First-principles data

Crystal, Symmetry, Method, Remark, Seebeck coefficient S of the undoped material at 300 K [uV/K], Seebeck coefficient S of the undoped material at 600 K [uV/K], Seebeck coefficient S of the undoped material at 900 K [uV/K]
Sn3S4, C2/m, r2SCAN + SOC, "The undoped crystal's own electrons and holes change the coefficient by 10 μV/K or more up to 10¹⁸ per cm³ at 600 K and up to 10¹⁹ at 900 K, and the second set's often at heavier doping and lower temperature too. Those values, of which some even have their sign reversed, hang on the gap, and on giving electrons and holes the same relaxation time. r2SCAN usually makes a gap too narrow. HSE06 gives these bands a gap of 0.73 eV", -230, -160, -134